1. surface reaction cyclo[CH(SiCl3)CHCHCHCH]* → (Cp)* + SiCl3* over Sc/Si-terminated ScSi(010), axis setting c < a < b: RPBE//rev-vdW-DF2 (remark: no saddle was found on the path) top of the proposed energy profile, referenced to the adsorbed reactant 0.00 eV, maximum energy along the proposed reaction path, relative to the gas-phase reactant -0.27 eV